| Compound | Space group | Case | Theory | Result |
|---|---|---|---|---|
| TiCu2Ga | P63/mmc, #194 | - | MS0 | density of states within about 0.2 eV of the Fermi level 0.423 states/eV per atom |
| ordered AlP0.5Sb0.5 | C2/m, #12 | with the lattice vectors of Ga2PSb | PBEsol | density of states within about 0.2 eV of the Fermi level 0.371 states/eV per atom; mean Fermi velocity 8.804 10⁵ m/s |